SnYbLi (P-6m2); DFT-PBEsol (remark: 4f levels left out); calculated band gap 0.00 eV
Ni3IrZr2Si4 (P-4m2), biaxially strained by +0.5% in the (001) plane; TPSS; calculated band gap 0.00 eV
Sn2Mn2Tm (I4/mmm), constrained to the TmMn2Ge2 lattice; DFT-HSE06; calculated band gap 0.00 eV
V2HgCdO6 (P1), P1 site ordering, fraction of unlike pairs = 50%; DFT-PBEsol; calculated band gap 1.85 eV
wurtzite BeO (P63mc); HSE12s; calculated band gap 10.05 eV [expt.: band gap = 10.5 eV (wurtzite, approximate value)]
In2Al5P5Sb2 (R3m), -3% uniaxial strain along [11-20]; DFT-HSE06; calculated band gap 0.53 eV
Bi3Hg4K (P4/mmm), biaxially strained by -3% in the (001) plane; DFT-HSE06; calculated band gap 0.00 eV
Al2CuInO4 (P-6m2), -1.5% uniaxial deformation along [11-20]; DFT-PBEsol; calculated band gap 0.00 eV
Ta2Nb2VN5 (P-6m2), -1.5% biaxial strain in the (0001) plane; DFT-r2SCAN; calculated band gap 0.00 eV
NiCo2Mo (I-4m2); PBEsol+DMFT; calculated band gap 0.00 eV
layered perovskite Nb2Sr2O7 (Cmc21); r²SCAN0; calculated band gap 5.25 eV [expt.: band gap = 3.9 eV (layered perovskite)]
MgSc4Al5 (P4/mmm), +3% biaxial strain in the (001) plane, other dimensions held; DFT-HSE06; calculated band gap 0.00 eV
HgZrMg (P4/nmm); DFT-HSE06; calculated band gap 0.00 eV
Bi6S2Te7 (C2/m), biaxially strained by -3% in the (100) plane; HSE06+D3(BJ); calculated band gap 1.01 eV
Co5Ni (Cmmm), +1.6% uniaxial strain along [100], other dimensions held; HSEsol; calculated band gap 0.00 eV
B-Ta2O5 (C2/c), +0.5% biaxial strain in the (001) plane; DFT-PBEsol; calculated band gap 3.12 eV [expt.: unstrained Ta2O5 (phase not stated): band gap = 4.0 eV]
SiSb2Te4 (R-3m), R-3m site ordering, fraction of unlike pairs = 40%; DFT (LDA); calculated band gap 0.18 eV
AgAuNiSn (P3m1), at 10 GPa; DFT-HSE06; calculated band gap 0.00 eV
ZnCd3Mg2O6 (P2/m); DFT-PBEsol; calculated band gap 0.18 eV
Cu2Ni9Fe (P4/mmm), +2.4% uniaxial deformation along [001]; DFT-PBEsol; calculated band gap 0.00 eV
Ag2ZnSiO4 (Pc), +1.6% biaxial strain in the (001) plane, other dimensions held; DFT-HSE06; calculated band gap 2.24 eV
Zn2HgMgTe4 (Amm2), biaxially strained by +2% in the (010) plane; DFT-HSE06; calculated band gap 1.18 eV
In2MgO4 (Cmce); MS1; calculated band gap 1.09 eV
SrSb2O4 (R-3m); M08-HX; calculated band gap 4.91 eV
Ag4Hg2Sn2SeS3Te4 (Cm), at 2 GPa; BEEF-vdW (remark: doubtful: the gap is so narrow that the bands may be crossed or inverted); calculated band gap 0.14 eV
In2PAs (P3m1); SCAN+rVV10; calculated band gap 0.00 eV
Mg2V2O7 (P-1), +1.5% biaxial strain in the (001) plane; DFT-HSE06; calculated band gap 4.49 eV
InKCs2Cl4 (Cm); SCAN; calculated band gap 3.37 eV
SiSe2 (P-3m1), biaxially strained by +2.25% in the (0001) plane; r²SCAN+D3(BJ); calculated band gap 0.78 eV [expt.: unstrained SiSe2 (phase not stated): band gap = 2.4 eV]
Sn4HfS4Se6 (P3m1), biaxially strained by +2% in the (0001) plane; r²SCAN+D3(BJ); calculated band gap 1.01 eV
Fe4Au2Pd (Cmmm); DFT-r2SCAN; calculated band gap 0.00 eV
SrZn7O8 (P3m1); DFT-HSE06; calculated band gap 2.64 eV